Computed values

Task: estimate the r²SCAN result for orthorhombic HfCu6Zn6 (space group Immm).
Answer: reflectivity at 450 nm 53 %, reflectivity at 550 nm 69 %, reflectivity at 633 nm 73 % and reflectivity at 650 nm 73 %